Computed values

| crystal | functional | remark | φBn [eV] | φBp [eV] |
|---|---|---|---|---|
| orthorhombic PtGe(001) on top of tetragonal WO3(001) | r2SCAN+rVV10 with HSE06 band edges | this method failed a lab check: a barrier's change between two metals on one substrate | -0.514 | 2.18 |
| hexagonal MoP(10-11) on top of trigonal AlPO4(0001) | r2SCAN+rVV10 with HSE06 band edges | this method failed a lab check: a barrier's change between two metals on one substrate | 3.81 | 4.03 |